First-principles data

## NiCuTe (space group F$\bar{4}$3m, #216)
r²SCAN results
density of states within about 0.4 eV of the Fermi energy: 0.521 states/eV per atom

## Mg$_{7}$Sc (space group I4/mmm, #139), neutral Sc$_{\mathrm{Mg}}$ (next to 10 Mg and 2 Sc), cell size N$_{atoms}$ = 72
vdW-DF2 results
density of states within about 0.4 eV of the Fermi energy: 0.603 states/eV per atom

## ReAl$_{12}$ (space group Im$\bar{3}$, #204)
LDA results
density of states within about 0.4 eV of the Fermi energy: 0.243 states/eV per atom

## monoclinic W3ReS2Se6 (space group Pm), Ta at the W position (site 2 of 3), 1 in 6
HSE06+D3(BJ) results
density of states within about 0.4 eV of the Fermi energy: 0.172 states/eV per atom

## HfZrCGe (space group P-6m2), W substituting for Zr, 1 in 8
LDA results
density of states within about 0.4 eV of the Fermi energy: 0.397 states/eV per atom

## MgPd3Au3 (space group P63/m), Cd substituting for Pd, 1 in 12
r²SCAN results
density of states within about 0.4 eV of the Fermi energy: 0.319 states/eV per atom

## Ag9Cu9Al16In2 (space group Cm), far pair
PBEsol results
density of states within about 0.4 eV of the Fermi energy: 0.307 states/eV per atom
energy of the pair relative to the two isolated defects: -0.158 eV

## Ba$_{3}$Pt$_{4}$Sn$_{4}$ (space group I$\bar{4}$3m, #217), Sb$_{\mathrm{Sn}}$, 12.5% Sb doping
LDA results
density of states within about 0.4 eV of the Fermi energy: 0.575 states/eV per atom

## Mg$_{6}$Ga$_{5}$N (space group R$\bar{3}$c, #167), neutral Mg$_{\mathrm{i}}$, cell size N$_{atoms}$ = 24
GAM results
density of states within about 0.4 eV of the Fermi energy: 0.325 states/eV per atom

## Zr$_{2}$Pt$_{3}$S$_{5}$Se$_{5}$ (space group P3m1, #156), neutral V$_{\mathrm{Zr}}$ (next to 6 S), cell size N$_{atoms}$ = 45
rVV10 results
density of states within about 0.4 eV of the Fermi energy: 0.353 states/eV per atom

## LaCuGa (space group P31m, #157), neutral H$_{\mathrm{i}}$, cell size N$_{atoms}$ = 27
N12 results
density of states within about 0.4 eV of the Fermi energy: 0.595 states/eV per atom

## UPdGa (space group P31m, #157)
PBEsol results
density of states within about 0.4 eV of the Fermi energy: 1.878 states/eV per atom
spin polarisation of the electronic states near the Fermi level: 66.34 %
max. atomic spin moment m$_{s}$: 1.830 μB

## IrNi$_{3}$Si$_{2}$ (space group Pmc2$_{1}$, #26), neutral V$_{\mathrm{Si}}$ (next to 1 Ir and 8 Ni), cell size N$_{atoms}$ = 24
r2SCAN+SOC results
density of states within about 0.4 eV of the Fermi energy: 0.628 states/eV per atom

## Ag (space group Fm$\bar{3}$m, #225), In$_{\mathrm{Ag}}$, substituted fraction x = 1/27
r²SCAN results
remark: doubtful
density of states within about 0.4 eV of the Fermi energy: 0.304 states/eV per atom

## AmCl$_{3}$ (space group P6$_{3}$/m, #176), neutral Li$_{\mathrm{i}}$, cell size N$_{atoms}$ = 24
PBEsol+SOC results
remark: doubtful
density of states within about 0.4 eV of the Fermi energy: 1.159 states/eV per atom

## Zr$_{3}$GeN (space group Cmcm, #63), Sc$_{\mathrm{Zr}}$ (14-fold site), substituted fraction x = 1/18
AM05 results
density of states within about 0.4 eV of the Fermi energy: 0.498 states/eV per atom